| formula | space group | functional | result |
|---|---|---|---|
| Ba-Zn-In compound Ba6ZnIn3 | P2_1/m | r2SCAN | mean Bader basin volume (Ba) 34.7 Å³; mean Bader basin volume (Zn) 44.3 Å³; mean Bader basin volume (In) 49.7 Å³ |
| Fe-Pd-Cu compound FePd4Cu3 | C2/m | r2SCAN | mean Bader basin volume (Fe) 11.1 Å³; mean Bader basin volume (Pd) 15.4 Å³; mean Bader basin volume (Cu) 11.8 Å³ |